Calculated properties

| compound | symmetry | functional | mean distance from Zn to its 14 nearest neighbours [Å] | mean distance from Mg to its 14 nearest neighbours [Å] |
|---|---|---|---|---|
| Y6MgZn3Ga2 | Cm | DFT (r2SCAN) | 3.319 | 3.310 |